{"formula": "monoclinic LiSb3O8", "sg": "P21/c", "case": "Pd atom occupying a Li lattice site, on 1 of 4 sublattice sites", "xc": "HSE06", "remark": "doubtful: it includes the strain energy of another functional's geometry", "energy of substitution [eV]": 5.0}
{"formula": "orthorhombic Sn2Ca3O7", "sg": "Cmc21", "case": "N atom occupying an O lattice site (next to 2 Ca and 2 Sn), on 1 of 14 sublattice sites", "xc": "LDA", "remark": "doubtful: it includes the strain energy of another functional's geometry", "energy of substitution [eV]": 5.4}
{"formula": "cubic AlFeCo2", "sg": "Fm-3m", "case": "Ru atom occupying a Fe lattice site, on 1 of 8 sublattice sites", "xc": "PET-OMat-S (machine-learned potential)", "energy of substitution [eV]": 1.1}
{"formula": "trigonal Ga5In3TeSe7", "sg": "P3m1", "case": "Al atom occupying a Ga lattice site (site 3 of 5), on 1 of 15 sublattice sites", "xc": "HSE06+D3(BJ)", "remark": "doubtful: it includes the strain energy of another functional's geometry", "energy of substitution [eV]": -0.3}
{"formula": "tetragonal TaYGe", "sg": "P4/nmm", "case": "In atom occupying a Ge lattice site, on 1 of 8 sublattice sites", "xc": "r2SCAN", "energy of substitution [eV]": 1.5}
{"formula": "Pt3Cu2Al10", "sg": "I4/mmm", "case": "Co substituting for Cu, 1 in 4", "xc": "N12", "energy of substitution [eV]": -0.7}
{"formula": "orthorhombic Ga3K", "sg": "F222", "case": "Ge atom occupying a Ga lattice site (6-fold site), on 1 of 18 sublattice sites", "xc": "PBEsol", "energy of substitution [eV]": 0.6}
{"formula": "rhombohedral PtTe", "sg": "R-3m", "case": "vanadium atom occupying a Pt lattice site, on 1 of 14 sublattice sites", "xc": "rVV10", "energy of substitution [eV]": 0.6}
{"formula": "tetragonal Al6MoZr", "sg": "P4/mmm", "case": "Hf atom occupying a Zr lattice site, on 1 of 4 sublattice sites", "xc": "BLYP", "remark": "doubtful: it includes the strain energy of another functional's geometry", "energy of substitution [eV]": 0.3}
{"formula": "trigonal Cu9NiPt2", "sg": "P-3m1", "case": "Pd atom occupying a Pt lattice site, on 1 of 6 sublattice sites", "xc": "r2SCAN", "energy of substitution [eV]": 0.2}
{"formula": "tetragonal Al2La3O7", "sg": "I4/mmm", "case": "Sn atom occupying an Al lattice site, on 1 of 8 sublattice sites", "xc": "HSE06", "energy of substitution [eV]": 7.0}
{"formula": "orthorhombic Cu2MgSiSe4", "sg": "Pmn21", "case": "Sb atom occupying a Si lattice site, on 1 of 4 sublattice sites", "xc": "HSE06", "energy of substitution [eV]": 1.9}
{"formula": "Zr2CoZn", "sg": "P4/mmm", "case": "In substituting for Zn, 1 in 8", "xc": "PET-OMat-S (machine-learned potential)", "energy of substitution [eV]": 0.3}
{"formula": "β-lead(II) oxide", "case": "Ta atom occupying a Pb lattice site, on 1 of 16 sublattice sites", "xc": "LDA", "remark": "doubtful: it includes the strain energy of another functional's geometry", "energy of substitution [eV]": -0.6}
{"formula": "3R-copper aluminum oxide", "case": "Se atom occupying an Al lattice site, on 1 of 7 sublattice sites", "xc": "r2SCAN+rVV10", "energy of substitution [eV]": 10.5}
{"formula": "tetragonal In6Pd4Sr", "sg": "I-42m", "case": "Zn atom occupying a Pd lattice site, on 1 of 12 sublattice sites", "xc": "optB88-vdW", "remark": "doubtful: it includes the strain energy of another functional's geometry", "energy of substitution [eV]": 0.9}